DFT results

| Compound | Symmetry | Case | Theory | Remark | Result |
|---|---|---|---|---|---|
| clean Si0.25Ge0.75(001)-2×1 | - | band of the rock of GeH3 bonded to Si (mixed with the motion of the slab's own bonds; 2 modes per cell) at the reacting site after the step GeH4(g) → GeH3* + H* (at the two atoms of one dimer (bare Si and bare Si)), 2.5 nm² cell | r2SCAN+rVV10 | the product may have lower forms | harmonic vibrational frequency of the band's lowest mode 464 cm⁻¹; upper end of the band's harmonic frequency range 479 cm⁻¹ |
| ZrGa2-type Al<sub>2</sub>Ti | - | r2SCAN structure, axes a < c < b | DFT (PBEsol) | - | G/A (ballistic) across (111) 0.422 ×10¹⁵ S/m² |
| aqueous [NbO(NH2OH)(OH)3(H2O)] | - | octahedral, singlet, ligand bound by 1 O on N, protonated at amine N; ligand, in any protonation state: hydroxylamine | B3LYP-D4/C-PCM with 12 explicit outer waters | - | mean bond length from Nb to the ligand's O on N 2.189 Å; average niobium–oxo bond length 1.764 Å; average Nb–OH bond length 1.979 Å; ⟨r(Nb–OH2)⟩ 2.381 Å; number of hydrogen bonds accepted from the solute by outer-shell water molecules 5; number of HOH···solute hydrogen bonds from the outer waters 6 |
| an S vacancy with added 2 F near the interface of amorphous SiO2 on monolayer MoS2 | - | 1.5 Å into the monolayer MoS2 from interface 1 | HSE06+D3(BJ) | one site in one model; not checked against measurements | total energy gain from adding 2 free F atoms, charge state +1 throughout 6.77 eV; binding energy (positive if bound) relative to 2 free F atoms (Fermi level at the VBM of monolayer MoS2) 6.99 eV |
| alpha-quartz silica | P3<sub>2</sub>21 | N interstitial (N<sub>i</sub>), charge 0, spin 1/2, about C1 symmetry, nucleus: Si with 3 O at 1.60 to 1.61 Å and 1 N at 1.74 Å, 2.41 Å from the atom with the most spin | HSE06 hybrid DFT | - | atomic spin population (Voronoi partitioning) 0.011 electrons; integrated s spin density inside the atomic PAW sphere -0.002 electrons; d-orbital spin population in the atom's PAW sphere 0.005 electrons |
| low-density amorphous InGaZnO<sub>4</sub> (4.75 g/cm³) | - | O atom (bonded to 3 In and 1 Zn; 3.02 Å from the defect) at an O vacancy holding one H (charge +1; as H on metal; the missing O was bonded to 1 In, 1 Ga and 1 Zn; nearest metals In at 2.0 Å, Zn at 2.0 Å, Ga at 3.4 Å, In at 3.6 Å and Zn at 4.1 Å) | r2SCAN meta-GGA | not checked against measurements; a learned potential made the glass; without the cell's charged background, about 0.2 eV higher per unit of positive charge; with the core hole its sign may differ | initial-state O 1s core-level binding energy shift relative to the O average in the defect-free film 0.00 eV; initial-state O 1s core-level binding energy shift relative to the same atom in the defect-free structure 0.00 eV |
| pristine Cu(100) | - | ordered monolayer of the amine C4H11N (R-NH2 → RNH2*, R = butyl), 3.94 molecules per nm², 1 per cell | optB88-vdW on rev-vdW-DF2 geometries | not checked against measurements | reaction energy per molecule relative to the uncoated surface and gas-phase molecules (negative = favorable) -1.11 eV |
| NO(ads) on Pt(111) | - | 1.29 nm² cell | rev-vdW-DF2 | a forced packing, past saturation | average adsorption energy per adsorbate at a coverage of 13.2 nm⁻² (negative if bound) -1.27 eV; average adsorption energy per adsorbate at a coverage of 14.8 nm⁻² (negative if bound) -1.01 eV |
| aqueous conversion of [VCl2(OH)(H2O)3]⁺ (octahedral, doublet) to [VCl2(OH)(H2O)2]⁺ (trigonal bipyramidal, doublet) | - | balanced by liquid water | PBE0-D3(BJ)/SMD//B3LYP-D4 with no outer waters | not checked against measurements | standard ΔG at 25 °C 17.6 kJ/mol |
| vacancy-compensated Sr-doped ZrO<sub>2</sub> (monoclinic, P21/c) with 6.25% Sr on cation sites and 3.12% vacancies on O sites | - | clamped to the polar phase's (001) plane at -2% biaxial strain, in its own lowest orientation, one quasi-random Zr30Sr2O62 cell | r2SCAN+rVV10 | - | Born effective charge Z* of Sr (average) 2.69 e; Born effective charge Z* of Zr (average) 5.25 e; Born effective charge Z* of O (average) -2.63 e |
| Na–Os pair (neutral atoms, isolated) | - | lowest electronic state found, head-on collision, by centre-of-mass energy | scalar-relativistic ωB97M-V | not checked against measurements | minimum interatomic separation R<sub>min</sub> in a collision at 300 eV 0.751 Å; minimum interatomic separation R<sub>min</sub> in a collision at 1000 eV 0.532 Å; minimum interatomic separation R<sub>min</sub> in a collision at 3000 eV 0.3662 Å |
| otherwise unpassivated Si(001)-(2×1) | - | reaction BH2* → BH* + H* (decomposition of an adsorbed fragment; the group's H moves to a surface Si atom that is three or more bonds from its site, and its B atom bonds to a surface Ge atom that is bonded to its site) at the two atoms of one dimer (Ge-BH2 and Ge-H), 2.36 nm² cell | transition-state theory on RPBE//r2SCAN+rVV10 | r2SCAN+rVV10 missed its lab check on barriers; a state with two lone dangling bonds may have a lower, spin-polarized form; the surface rearranged as it relaxed | log10 k (k in s⁻¹) at 400 °C 2.0; log10 k (k in s⁻¹) at 600 °C 4.5; log10 k (k in s⁻¹) at 800 °C 6.1; log10 k (k in s⁻¹) at 1000 °C 7.2 |
| bare Mo(110) surface | - | reaction Hf(OiPr)4 → Hf(OiPr)3* + OiPr* (Hf(OiPr)4 = tetraisopropoxohafnium), 1.54 nm² cell | optB88-vdW//r2SCAN+rVV10 | r2SCAN+rVV10 missed its lab check on barriers | transition-state energy relative to the adsorbed state 0.48 eV; E<sub>TS</sub> relative to the separated reactants -2.89 eV |
| a regular Al-Sn bond near the interface of amorphous Al2O3 on SnO(001) | - | 0.7 Å into the SnO from interface 1, total charge 0, reaction: Al-Sn + H2O → Al-OH + H-Sn | HISS | one path at one site in one model; an end point may not be fully relaxed; the reactants have a lower arrangement; not checked against measurements | forward energy barrier 2.15 eV; reaction energy, ΔE 0.53 eV |
| disordered RuO<sub>2</sub> layer on Ru(0001), with 3.8 OH per nm² (a model of ruthenium's native oxide) | - | (dimethylamino)trimethylsilane adsorbed, 1.57 nm² cell | transition-state theory on optB88-vdW//r2SCAN+rVV10 | not checked against measurements; includes a change of the surface's moments; includes a rearrangement of the surface; its electronic state is in doubt; one patch of a glass that a learned potential made | Arrhenius activation energy of molecular desorption at 250 °C 1.35 eV; log10 of the molecular desorption rate constant in s⁻¹ at 150 °C 3.7; log10 of the molecular desorption rate constant in s⁻¹ at 250 °C 6.8; log10 of the molecular desorption rate constant in s⁻¹ at 350 °C 8.8; log10 of the molecular desorption rate constant in s⁻¹ at 450 °C 10.3 |
| tantalum disilicide | P6<sub>2</sub>22 | Na impurity, rich limits set by the pure elements or spontaneous vacancies, ignoring other compounds | optB86b-vdW on r2SCAN geometries | the same calculation in r2SCAN missed its lab check | equilibrium activation energy Q for diffusion via Si vacancies in the Ta-rich limit, measured from its lowest-energy site 2.12 eV; equilibrium activation energy for diffusion by the Si vacancy mechanism, relative to its most stable site (Si-rich limit) 3.54 eV |